First-principles data

r2SCAN+rVV10 gives 121Sb Mössbauer spectroscopy of strontium copper silver antimonide (Sr<sub>2</sub>CuAgSb<sub>2</sub>) (P-6m2, No. 187) a mean IS (vs. InSb) of 1.83 mm/s.

r2SCAN meta-GGA gives 121Sb Mössbauer spectroscopy of hafnium zirconium antimonide (Hf<sub>5</sub>Zr<sub>5</sub>Sb<sub>6</sub>) (Amm2, No. 38) a mean IS (vs. InSb) of 2.32 mm/s.

r2SCAN+rVV10 gives Sb-121 Mossbauer data on rubidium potassium gold antimonide (RbK3Au2Sb2) (No. 6) a mean IS (vs. InSb) of 1.03 mm/s.

r2SCAN+rVV10 predicts that 121Sb Mössbauer spectroscopy of sodium strontium europium antimonide (Na<sub>3</sub>SrEu<sub>2</sub>Sb<sub>3</sub>) (Amm2, No. 38) has a mean IS (vs. InSb) of 1.47 mm/s.

r2SCAN+rVV10 predicts that 121Sb Mössbauer spectroscopy of Pr<sub>9</sub>Sb<sub>5</sub>O<sub>5</sub> (P4/n, No. 85) has a mean IS (vs. InSb) of 1.41 mm/s.

r2SCAN meta-GGA gives 121Sb Mössbauer spectroscopy of nickel copper antimonide (Ni<sub>12</sub>CuSb<sub>3</sub>) (P4/mmm, No. 123) a mean IS (vs. InSb) of 2.96 mm/s.

r2SCAN+rVV10 predicts that the 121Sb Mössbauer spectrum of SrSb (P-62m) has a mean IS (vs. InSb) of 0.54 mm/s.

r2SCAN meta-GGA gives 121Sb Mössbauer spectroscopy of MnFe<sub>3</sub>Sb<sub>2</sub>(PO<sub>4</sub>)<sub>6</sub> (P1, No. 1) a mean IS (vs. InSb) of -7.80 mm/s.

r2SCAN meta-GGA predicts that 121Sb Mössbauer spectroscopy of vanadium silver antimonide (V<sub>2</sub>Ag<sub>3</sub>Sb<sub>4</sub>) (P6<sub>3</sub>/mmc, No. 194) has a mean IS (vs. InSb) of -0.36 mm/s.

r2SCAN+rVV10 predicts that the 121Sb Mössbauer spectrum of La2CuSb4 (P-4m2) has a mean IS (vs. InSb) of -0.17 mm/s.

r2SCAN meta-GGA predicts that 121Sb Mössbauer spectroscopy of lanthanum nickel palladium antimonide (LaNiPdSb<sub>2</sub>) (P4/nmm, No. 129) has a mean IS (vs. InSb) of 1.05 mm/s.

r2SCAN meta-GGA predicts that 121Sb Mössbauer spectroscopy of La<sub>2</sub>Pt<sub>4</sub>Sb<sub>3</sub>As (P-4m2, No. 115) has a mean IS (vs. InSb) of 1.52 mm/s.